DFT results

| compound | symmetry | case | method | remark | result |
|---|---|---|---|---|---|
| La2Ni3PtGe4 | C222 | - | SOGGA | - | density of states N(E) averaged over approximately E_F ± 0.4 eV 0.622 states/eV per atom |
| Zr3Pd4Sb4 | I-42m | - | HSE06 | - | cell volume per atom 22.6 Å³ per atom |
| Fe7Co | Fmmm | Pt substituting for Co, 1 in 4 | r2SCAN | doubtful: it relaxed to a cell whose proportions differ from the given one's by over 8% | density of states N(E) averaged over approximately E_F ± 0.4 eV 0.616 states/eV per atom; spin polarization near E_F -53.70 %; total spin magnetic moment of the cell 83.53 Bohr magnetons; maximum site-projected spin moment 2.950 Bohr magnetons |
| La2PdRh | Pm | - | LAK | doubtful: it includes the strain energy of another functional's geometry | excess enthalpy over a mechanical mixture of Cmcm LaRh and Cmcm LaPd -14.03 meV/atom |